Calculated properties

| compound | symmetry | system | method | remark | result |
|---|---|---|---|---|---|
| C$_2$HgN$_2$ | I$\bar{4}$2d | shear strain of +4.5% between the [110] and [001] directions | rev-vdW-DF2 | doubtful: it relaxed to a cell whose proportions differ from the given one's by over 8% | harmonic average of the effective mass of holes over crystal directions 2.081 m_e; E$_{strained}$ − E$_{unstrained}$ 0.469 meV atom⁻¹; τ$_{shear}$ 0.171 GPa |
| gamma-glycine (C$_2$H$_5$NO$_2$) | - | P = 1 GPa | r²SCAN+D3(BJ) | doubtful | harmonic average of the effective mass of holes over crystal directions 5.159 m_e |
| Mg$_2$PbSeTe$_2$ | Cm | - | WC | - | harmonic average of the effective mass of holes over crystal directions 0.618 m_e |
| Li$_2$SiS$_2$Se | Imm2 | - | PBEsol | - | harmonic average of the effective mass of holes over crystal directions 1.249 m_e |
| W2Mo2SSe7 | P3m1 | +0.5% biaxial strain in the (0001) plane | r²SCAN+rVV10 | - | harmonic average of the effective mass of holes over crystal directions 1.097 m_e; E$_{strained}$ − E$_{unstrained}$ 0.681 meV atom⁻¹; mean in-plane stress σ$_∥$ (positive = tensile) 1.163 GPa |
| tetragonal SnSrO$_3$ | - | -3% biaxial strain parallel to (001) | HSE06 | doubtful | harmonic average of the effective mass of holes over crystal directions 3.376 m_e |
| BaSrBi4O12 | C2/m | +0.8% biaxial strain in the (001) plane | optPBE-vdW | doubtful | harmonic average of the effective mass of holes over crystal directions 4.160 m_e |
| KCs$_2$HS$_2$O$_8$ | C2/m | - | r²SCAN+D3(BJ)-ATM | doubtful | harmonic average of the effective mass of holes over crystal directions 5.844 m_e |
| CIN | Pmmn | - | r²SCAN+D3(BJ) | doubtful: it relaxed to a cell whose proportions differ from the given one's by over 8% | harmonic average of the effective mass of holes over crystal directions 1.157 m_e |
| AuSrO$_2$ | C2/m | -1.5% [010] uniaxial strain | PBEsol | doubtful | harmonic average of the effective mass of holes over crystal directions 1.339 m_e |
| AuAgRb$_2$Cs$_2$P$_2$ | C2 | shear strain of +1.2% between the [010] and [100] directions | PBEsol | - | harmonic average of the effective mass of holes over crystal directions 1.810 m_e; E$_{strained}$ − E$_{unstrained}$ 0.047 meV atom⁻¹; τ$_{shear}$ 0.039 GPa |
| Ca$_3$Sc$_3$Si$_2$TaO$_{14}$ | P321 | - | PBEsol | doubtful | harmonic average of the effective mass of holes over crystal directions 3.843 m_e |